First-principles data

With DFT (PBEsol), we obtain for cubic MgNi3S4 (#215) (under +3% shear between [001] and [110]) a frequency of the lowest Γ-point optical mode (negative values denote imaginary frequencies) of 97.96 cm-1.